{"compound": "Fm-3m BaSe(100) on P63mc CdS(10-10)", "method": "r2SCAN+rVV10 with HSE06 band edges", "valence band offset Ev(BaSe) − Ev(CdS) [eV]": 0.384, "conduction band offset Ec(BaSe) − Ec(CdS) [eV]": 0.860}
{"compound": "SmSF(001)/InAs(100) heterojunction", "method": "r2SCAN+rVV10 with HSE06 band edges", "remark": "4f levels left out", "valence band offset Ev(SmSF) − Ev(InAs) [eV]": -2.12, "conduction band offset Ec(SmSF) − Ec(InAs) [eV]": -0.371}
{"compound": "Fm-3m NaCl(100) on Pmc21 AlInN2(010) [wurtzite (10-10)], fit 2", "method": "r2SCAN+rVV10 with HSE06 band edges", "valence band offset Ev(NaCl) − Ev(AlInN2) [eV]": -2.24, "conduction band offset Ec(NaCl) − Ec(AlInN2) [eV]": 1.93}
{"compound": "BeO(10-10)/ZnCr2O4(100) heterojunction", "method": "r2SCAN+rVV10 with HSE06 band edges", "valence band offset Ev(BeO) − Ev(ZnCr2O4) [eV]": -0.773, "conduction band offset Ec(BeO) − Ec(ZnCr2O4) [eV]": 4.57}